Calculated properties

Within r²SCAN, AuSe (space group C2/m, no. 12) is found to have a DOS near EF (about ±0.2 eV) of 0.202 states/eV per atom and an average vF of 5.631 10⁵ m/s. Within GGA-PBE, Li2Au3Sn (space group C2/m, no. 12) is found to have a DOS near EF (about ±0.2 eV) of 0.277 states/eV per atom.